First-principles data

Crystal & Symmetry & System & Method & Remark & Result & measured \\
\hline
InGaPAs & R3m & - & DFT-PBE & - & atomic volume 25.1 A^3/atom & - \\
stannite CZGeSe & - & (001)-plane biaxial strain: +1.5% & PBE+D3(BJ) & - & calculated band gap E$_{g}$ 0.00 eV & unstrained Cu2ZnGeSe4 (phase not stated): band gap 1.63 eV (direct) \\
sodium monoxide (Na$_{2}$O) & Pnma & under uniaxial strain of +2% in the [100] direction & DFT (LDA) & doubtful & orientationally averaged effective hole mass (harmonic average) 0.995 mₑ & - \\
cubic boron monoarsenide & F$\bar{4}$3m & (001)-plane biaxial strain: -0.5% & DFT-PBE & - & static k value 9.9 & - \\
LaY2ScO6 & P3m1 & - & DFT-PBE & - & electron effective mass 1.32 mₑ & - \\
NbWMo2S8 & P3m1 & +2% biaxial strain in the (0001) plane, other dimensions held & PBE+D3(BJ) & - & average nearest-neighbor distance 2.432 angstrom; distance from tungsten to the closest atom in its first coordination shell 2.428 angstrom; first-shell W bond distance (max.) 2.428 angstrom & - \\
GaAlO$_{3}$ & Cm & - & DFT-PBEsol & - & electron effective mass 0.31 mₑ & - \\
In$_{2}$Al$_{3}$P$_{2}$As$_{3}$ & R3m & under an applied pressure of 2 GPa & PBEsol+D3 & - & atomic volume 23.2 A^3/atom & - \\
FeCoNi2 & Pmm2 & - & optB86b-vdW & doubtful: it includes the strain energy of another functional's geometry & ΔE$_{f}$ -0.05 eV per atom & - \\
Ba$_{2}$TiSnO$_{6}$ & P4/mmm & - & DFT-HSE06 & - & calculated direct band gap 4.422 eV & - \\
Hf$_{5}$TaC$_{4}$ & P$\bar{3}$m1 & - & MACE-MPA-0 (machine-learned potential) & without LO-TO splitting & highest Γ-point phonon frequency 607 cm-1 & - \\
HgPbO$_{3}$ & R32 & (0001)-plane biaxial strain: -2% & DFT-r2SCAN & - & strain energy E$_{s}$ 8.854 meV per atom; half-trace of the in-plane stress tensor (compression negative) -4.656 GPa & - \\